Calculated properties

Crystal, Symmetry, Theory, Result
GdAt2Br, C2/m, r2SCAN+rVV10, net magnetic moment μ 0.00 μB/atom
V12Pt3As, Pmmm, r2SCAN, density of states at the Fermi level with spin-orbit coupling 1.18 per eV per atom
Ba2MnPoO6, Fm-3m, HSE06, theoretical band-gap energy 1.08 eV
ordered Mg0.5Zn1.5Au, Immm, r2SCAN, reflectance (λ = 450 nm) 70 %; reflectance (λ = 550 nm) 75 %; reflectance (λ = 633 nm) 71 %; reflectance (λ = 650 nm) 71 %
C2H10Li2N2O8S2, C2/c, r2SCAN+rVV10, magnitude of e²qQ/h at the S site 3.68 MHz; highest nuclear quadrupole resonance frequency of sulfur 1.85 MHz
Rb2SrCdF6, Fm-3m, r2SCAN, cell volume per atom 19.0 A^3/atom
Ca6Au5Ga, Immm, r2SCAN, n(Au 5d) per atom summed over filled states 9.8; centroid of the occupied Au 5d PDOS (EF = 0) -4.66 eV; n(Ga 4s) per atom summed over filled states 1.7; centroid of the occupied Ga 4s PDOS (EF = 0) -5.78 eV; n(Ga 4p) per atom summed over filled states 3.2; centroid of the occupied Ga 4p PDOS (EF = 0) -1.30 eV
ScCmSe3, Cmcm, HSE06, theoretical band-gap energy 0.93 eV
TiNb2Zn, P4mm, r2SCAN, worst-axis ρ0λ 23.0 ×10⁻¹⁶ Ω m²
CsAg2MoCl8, P-1, r2SCAN+U+rVV10, g(EF) 0.22 per eV per atom
RbYbBr3, Pnma, r2SCAN+rVV10, n(Br 4p) per atom summed over filled states 5.5; occupied Br 4p band centre relative to the VBM -5.25 eV
Zr2NbB6, P6/mmm, r2SCAN, NN B–B separation 1.80 Å; minimum niobium–boron bond distance d_min 2.50 Å; minimum zirconium–boron bond distance d_min 2.52 Å